Q: What does TASK give for C on Si's site with added H near the interface of nitrided SiO2 on 4H-SiC(11-20) (interface 1, 6.8 Å inside the 4H-SiC) (remark: one site in one model; shallow levels aren't counted; the passivant doesn't stay bonded at the defect)?
A: The thermodynamically stable charge state with E_F at the 4H-SiC valence band maximum is 1 e and the lowest-formation-energy charge state at the 4H-SiC conduction band minimum is -1 e.